Calculated properties

Q: What does mBEEF give for Mg<sub>3</sub>La<sub>3</sub>AlGa<sub>2</sub>Si<sub>3</sub> [C2] (remark: doubtful: it includes the strain energy of another functional's geometry)?
A: The formation energy is -0.4 eV per atom.

Q: What does PET-OMat-S (machine-learned potential) give for Ti2W2Ru [I4/mmm]?
A: The formation energy is -0.4 eV per atom.